tetragonal Nb5Sb4 (I4/m, tetragonal) by r2SCAN+rVV10 -> magnetization M 0.00 μB per atom
monoclinic SrI4 (C2/m, monoclinic) by DFT-r2SCAN -> magnetization M 0.00 μB per atom
Cs2Zn3S4 (Ibam) by DFT-r2SCAN -> magnetization M 0.00 μB per atom
tetragonal CaAs2 (I4122, tetragonal) by DFT-r2SCAN -> magnetization M 0.00 μB per atom
Sr3Zr2O7 (Cmc21) by DFT-r2SCAN -> magnetization M 0.00 μB per atom
monoclinic SnBaS2 (P21/c, monoclinic) by DFT-r2SCAN -> magnetization M 0.00 μB per atom
AgCrO4 (P-1) by r2SCANh -> magnetization M 0.00 μB per atom
orthorhombic PtLuSi2 (Cmcm, orthorhombic) by DFT-r2SCAN -> magnetization M 0.00 μB per atom
orthorhombic In2BaTe4 (Cccm, orthorhombic) by DFT-HSE06 -> magnetization M 0.00 μB per atom
Ti2SnO6 (P-31m) by DFT-r2SCAN -> magnetization M 0.00 μB per atom
tetragonal GaBe2AgS4 (I-42m, tetragonal) by DFT-r2SCAN -> magnetization M 0.00 μB per atom
orthorhombic NaKSe (Pnma, orthorhombic) by vdW-DF-cx -> magnetization M 0.00 μB per atom
hexagonal Be3SrO4 (P-62c, hexagonal) by DFT-r2SCAN -> magnetization M 0.00 μB per atom
SrCdGa4O8 (Imm2) by DFT-r2SCAN -> magnetization M 0.00 μB per atom
monoclinic Ta3ZrLaO11 (C2, monoclinic) by DFT-r2SCAN -> magnetization M 0.00 μB per atom
hexagonal Bi2Ge3O9 (P63/m, hexagonal) by HSE06+D3 -> magnetization M 0.00 μB per atom
orthorhombic AuZnRbS2 (Cmme, orthorhombic) by DFT-r2SCAN -> magnetization M 0.00 μB per atom
hexagonal SnCuY3Se7 (P63, hexagonal) by r2SCAN+rVV10 -> magnetization M 0.00 μB per atom
NiZnAl4 (P4/mmm) by DFT-r2SCAN -> magnetization M 0.00 μB per atom
tetragonal perovskite lead titanium oxide by r2SCAN+U -> magnetization M 0.00 μB per atom
monoclinic Ti4CoS8 (C2/m, monoclinic) by DFT-r2SCAN (remark: the magnetic order is undecided) -> magnetization M 0.11 μB per atom
tetragonal GaIrSc2 (P4/mmm, tetragonal) by DFT-r2SCAN -> magnetization M 0.00 μB per atom
tetragonal Ho5PS4 (I4/m, tetragonal) by DFT-r2SCAN (remark: 4f moments left out) -> magnetization M 0.00 μB per atom
NaYIrO4 (P21/c) by DFT-r2SCAN (remark: the magnetic order is undecided) -> magnetization M 0.14 μB per atom